{"formula": "tysonite LaF₃", "sg": "P3̄c1", "case": "selenium substituting for fluorine (Se_F) (next to 8 F and 4 La), 1 of 18 replaced", "measured": "undoped LaF3 (P-3c1): band gap = 9.7 eV", "xc": "HSE12s", "calculated widest gap in the density of states around E_F [eV]": 3.557, "calculated ε(lowest unoccupied) − ε(highest occupied) [eV]": 2.248, "M_tot per cell [μ_B]": 1, "maximum site-projected spin moment [μ_B]": 0.631}
{"formula": "orthorhombic CaGeO₃ perovskite(001)", "case": "d_slab = 10.5 Å", "xc": "HISS", "valence band maximum below the vacuum level [eV]": 8.0}
{"formula": "rhombohedral Al₄CuNi₂(112̄0)", "sg": "R3m", "case": "d_slab = 5.5 Å", "xc": "r2SCAN+rVV10", "surface energy [J/m2]": 1.7}
{"formula": "tetragonal InMgCa", "sg": "I4/mmm", "case": "zinc substituting for magnesium (Zn_Mg), 1 of 10 replaced", "xc": "LDA", "remark": "doubtful: it includes the strain energy of another functional's geometry", "energy of substitution [eV]": 0.0}
{"formula": "orthorhombic ordered GaAs₀.₅Sb₀.₅(010)", "sg": "Pmn2₁", "case": "d_slab = 16.7 Å", "xc": "HSE", "EA [eV]": 4.1}
{"formula": "trigonal Ga₆As₅N", "sg": "P31m", "xc": "GGA-PBEsol", "ΔH_f [eV/atom]": -0.3}
{"formula": "triclinic MoTiSeTe₃", "sg": "P1̄", "case": "neutral selenium vacancy (V_Se), 24-atom host supercell", "xc": "r2SCAN+rVV10", "remark": "doubtful: the average over energy may be far from the value at the Fermi level itself, and can even change the other way", "D(E) averaged from about 0.4 eV below to about 0.4 eV above E_F [states/eV per atom]": 0.478}
{"formula": "tetragonal Sc₄Mg₅(100)", "sg": "I4/mmm", "case": "d_slab = 9.4 Å", "xc": "HSE", "remark": "doubtful: it includes the strain energy of another functional's geometry", "surface energy [J/m2]": 1.1}
{"formula": "La2Ir4Sn3Ge", "sg": "P-4m2", "xc": "r²SCAN", "lattice parameter a [angstrom]": 4.456, "lattice parameter c [angstrom]": 10.69}
{"formula": "monoclinic GaAl₂WHf₂", "sg": "C2/m", "xc": "GGA-PBEsol", "average volume per atom [A^3/atom]": 17}
{"formula": "rhombohedral Al₄Cu₂Ti(112̄0)", "sg": "R3m", "case": "d_slab = 7.0 Å", "xc": "r²SCAN", "workfunction [eV]": 4.0}
{"formula": "In4GaAl3Sb8", "sg": "Cm", "xc": "HSE", "calculated widest gap in the density of states around E_F [eV]": 0.944, "calculated ε(lowest unoccupied) − ε(highest occupied) [eV]": 0.944}
{"formula": "trigonal Mo₂C", "sg": "P3̄1m", "case": "gold substituting for molybdenum (Au_Mo), 16.7% Au substitution", "xc": "LDA+SOC", "D(E) averaged from about 0.4 eV below to about 0.4 eV above E_F [states/eV per atom]": 0.541}
{"formula": "tetragonal Ti₃As", "sg": "I4̄", "case": "niobium substituting for titanium (Nb_Ti) (next to 2 As and 10 Ti), 1 of 24 replaced", "xc": "r²SCAN", "energy of substitution [eV]": 0.1}
{"formula": "TiCoGe2", "sg": "P4/nmm", "case": "(100) surface, 9.2 Å film", "xc": "r²SCAN", "workfunction [eV]": 4.5}
{"formula": "tetragonal Ag₂AuS₂(101)", "sg": "I4/mmm", "case": "d_slab = 10.8 Å", "xc": "r²SCAN", "mean nearest-neighbor separation [angstrom]": 2.396, "distance between the top and bottom atomic planes of the slab [angstrom]": 9.088, "smallest interatomic separation [angstrom]": 2.284}